Simulation summary

Within PET-MAD (a learned potential, grain ang: 16, relaxed ang: 10), the S-doped Ru (10-14) GB (model 2, interstitial site 3) is found to have a segregation energy per defect of -1.79 eV and an excess volume of 0.549 Å.

the Ru (11-22) GB with C interstitials at sites 2 and 3 was studied in r²SCAN (VASP, on a learned potential's structure, grain ang: 14, mesh ang: 32, relaxed ang: 10), where its segregation energy per defect equals -0.96 eV and its boundary energy equals -0.5 J/m².

a (21-30) grain boundary in ruthenium doped interstitially with oxygen at position 1 was studied in r²SCAN (our DFT code, on a learned potential's structure, mesh ang: 48), where its segregation energy per defect equals -2.17 eV.

Within r2SCAN, the Cu Σ3(111) grain boundary (structure 2, 6-fold supercell) with C at interstitial site 1 is found to have a segregation energy per defect of -0.301 eV, a boundary energy of -0.0585 J/m², an excess volume of 0.116 Å and a specific resistance of 0.433 fΩ m².

a Σ7(123) grain boundary in Mo, second form, with C in hole 1 and C for its tight atom was studied in r²SCAN (VASP, on a learned potential's structure, cutoff ev: 450, mesh ang: 32, semicore: True), where its segregation energy per defect equals -1.83 eV.

a Σ3(112) Mo bicrystal with O inserted at grain-boundary interstitial site 2 (3× supercell) was studied in r²SCAN (VASP, on a learned potential's structure, cutoff ev: 450, grain ang: 14, mesh ang: 32, relaxed ang: 9, semicore: True), where its segregation energy per defect equals -1.48 eV and its boundary energy equals 0.0400 J/m².

Within r²SCAN (VASP, on a learned potential's structure, cutoff ev: 450, mesh ang: 32, semicore: True), a Σ = 3 (111) boundary in molybdenum with the atom at its crowded site removed is found to have a segregation energy per defect of -3.15 eV and a boundary energy of 2.00 J/m².

the Rh Σ11(113) grain boundary with O at interstitial site 1 was studied in r²SCAN (VASP, on a learned potential's structure, coarse mesh), where its segregation energy per defect equals -1.07 eV and its boundary energy equals -0.94 J/m².

Within r2SCAN, the Mo Σ3(110) twist GB with one substitutional S at the open site and another at the compressed site is found to have a segregation energy per defect of -1.38 eV, a boundary energy of -1.39 J/m², an excess volume of 1.21 Å and a specific resistance of 1.006 fΩ m².

the S-doped Cu Σ9(221) grain boundary (small-volume substitutional site) was studied in PET-MAD (a learned potential, grain ang: 18, relaxed ang: 12), where its segregation energy per defect equals 0.19 eV and its excess volume equals 0.931 Å.

a Σ3(111) twin boundary in copper with oxygen replacing the host atom at the small-volume site in a 7-fold supercell was studied in HSE06 (our DFT code, on a learned potential's structure, coarse mesh), where its segregation energy per defect equals 0.13 eV and its boundary energy equals 0.0600 J/m².